Computed values

With HISS, we obtain for the Si_2Ge≡Ge• dangling bond with added Cl, near the SiO₂/relaxed Si₀.₅Ge₀.₅(001) interface (0.9 Å into the Si0.5Ge0.5 from interface 1) (remark: one site in one model; shallow levels aren't counted; a lower structure may be missing) a stable charge state q for E_F anywhere in the Si₀.₅Ge₀.₅ band gap of 0.00 e.